Simulation summary

At the GFN1-xTB (tight binding) level, orthorhombic Ti$_3$HfO$_8$ [No. 65] (+1.5% [010] uniaxial strain) shows a calculated E$_g$^dir of 1.479 eV.
At the PBE level, ScAuSn [F-43m] (on the lattice of LuAuSn) shows an avg. NN distance r$_{NN}$ of 2.884 Å and an avg. NN distance at the Sc site (4 neighbors) of 2.884 Å.